Simulation summary

We ran GGA-PBEsol on the (11-20) facet of niobium aluminum nitride NbAlN2 [P-3m1, #164] (4.3-Å-thick slab) (remark: doubtful: it includes the strain energy of another functional's geometry) and found that its specific surface energy is 2.92 J m-2.

When the (010) facet of titanium monosilicide [Cmmm, #65] (12.5-Å-thick slab) is calculated with PET-OMat-S (machine-learned potential), the specific surface energy is 1.03 J m-2.